Calculations on free holes in tetragonal Cu2CdO4 (copper cadmium oxide) (I4_1/amd) with r²SCAN + spin-orbit coupling (remark: The undoped crystal's own electrons and holes change the coefficient by 10 μV/K or more up to 10¹⁹ per cm³ at 600 K and up to 10²⁰ at 900 K, and the second set's often at heavier doping and lower temperature too. Those values, of which some even have their sign reversed, hang on the gap, and on giving electrons and holes the same relaxation time. r2SCAN usually makes a gap too narrow. HSE06 gives these bands a gap of 2.40 eV) yield a highest power factor normalised by the relaxation time at room temperature of 29 ×10¹⁰ W/(m K² s), a highest power factor normalised by the relaxation time at 600 K of 47 ×10¹⁰ W/(m K² s) and a highest power factor normalised by the relaxation time at 900 K of 52 ×10¹⁰ W/(m K² s).
Calculations on free holes in zircon-type ScVO4 with HSE06 + spin-orbit coupling yield a highest power factor normalised by the relaxation time at room temperature of 9.6 ×10¹⁰ W/(m K² s), a highest power factor normalised by the relaxation time at 600 K of 27 ×10¹⁰ W/(m K² s) and a highest power factor normalised by the relaxation time at 900 K of 43 ×10¹⁰ W/(m K² s).